1. Ti2Pd8As (Immm): DFT (r2SCAN) interband imaginary permittivity ε″ at 3 eV 20, interband imaginary permittivity ε″ at 5 eV 7.3
2. Y2FeNi9 (Cmmm): DFT (r2SCAN) DOS at EF 0.68 per eV per atom